DFT results

formula, case, theory, mean Bader charge of Ge [e], mean Bader charge of Hf [e], mean Bader charge of Zr [e], mean Bader charge of O [e]
"monoclinic Hf0.5Zr0.5O2, space group P21/c, with Ge substituted on 6.25% of the cation sublattice", "polar-phase (001) in-plane lattice, ε∥ = +2%, this phase in its lowest-energy epitaxial orientation, single quasirandom Hf15Zr15Ge2O64 supercell", r2SCAN+rVV10, 2.52, 2.72, 2.69, -1.35